DFT results

r²SCAN run on Al₄Pt₂Li (R-3m) finished: crystal density = 7.84 g/cm3, signed distance to the hull of all other phases (positive above) = -20 meV atom⁻¹, density of states at the Fermi level = 0.31 per eV per atom
r2SCAN+rVV10 run on BiNd₂O₂ (Cmce) finished: crystal density = 7.89 g/cm3, signed distance to the hull of all other phases (positive above) = -92 meV atom⁻¹
r²SCAN run on LuYPt6 (Fm-3m) finished: crystal density = 17.59 g/cm3, signed distance to the hull of all other phases (positive above) = 2 meV atom⁻¹, cohesive energy Ec = 6.38 eV per atom, density of states at the Fermi level = 0.74 per eV per atom
r²SCAN run on GaNiO₂ (P2₁/m) finished: crystal density = 6.16 g/cm3, signed distance to the hull of all other phases (positive above) = 181 meV atom⁻¹, cohesive energy Ec = 4.74 eV per atom
r²SCAN run on PaBO₄ (I4₁/amd) finished: crystal density = 7.73 g/cm3, cohesive energy Ec = 7.28 eV per atom
r²SCAN run on Sc4NbV3Ir8Sb8 (C2) finished: crystal density = 10.30 g/cm3, signed distance to the hull of all other phases (positive above) = 0 meV atom⁻¹, cohesive energy Ec = 5.58 eV per atom
r²SCAN run on CoCu (P-3m1) finished: crystal density = 9.16 g/cm3, signed distance to the hull of all other phases (positive above) = 52 meV atom⁻¹, cohesive energy Ec = 4.26 eV per atom, density of states at the Fermi level = 0.59 per eV per atom
r2SCAN0 run on SrPrIO6 (P-31c) finished: crystal density = 5.37 g/cm3, signed distance to the hull of all other phases (positive above) = 73 meV atom⁻¹
r2SCAN+rVV10 run on Cd3Ge2Te3Se2 (R3m) finished: crystal density = 5.85 g/cm3, signed distance to the hull of all other phases (positive above) = 42 meV atom⁻¹, cohesive energy Ec = 2.88 eV per atom
r2SCAN+D4 run on WNbONI₄ (P1) finished: crystal density = 6.19 g/cm3, signed distance to the hull of all other phases (positive above) = 80 meV atom⁻¹
r²SCAN run on LuRuSi3 (Cmmm) finished: crystal density = 7.19 g/cm3, signed distance to the hull of all other phases (positive above) = 203 meV atom⁻¹, cohesive energy Ec = 5.41 eV per atom, density of states at the Fermi level = 0.38 per eV per atom
r²SCAN run on Pt₃NiLi₂ (P-62m) finished: crystal density = 13.42 g/cm3, signed distance to the hull of all other phases (positive above) = 92 meV atom⁻¹, cohesive energy Ec = 4.54 eV per atom, density of states at the Fermi level = 0.47 per eV per atom
r²SCAN run on Ca2PdV2O8 (P-1) finished: crystal density = 3.95 g/cm3, signed distance to the hull of all other phases (positive above) = 18 meV atom⁻¹, cohesive energy Ec = 5.71 eV per atom
r²SCAN run on NbNpO₅ (C2/m) finished: crystal density = 6.10 g/cm3, cohesive energy Ec = 6.63 eV per atom
r2SCAN+rVV10 run on BiAu₂Sr₄Sb (P4/mmm) finished: crystal density = 7.32 g/cm3, cohesive energy Ec = 3.59 eV per atom
r²SCAN run on Ga₄NiCu₉Li₂S₁₆ (P-42m) finished: crystal density = 4.11 g/cm3, signed distance to the hull of all other phases (positive above) = 28 meV atom⁻¹, cohesive energy Ec = 3.79 eV per atom, density of states at the Fermi level = 0.48 per eV per atom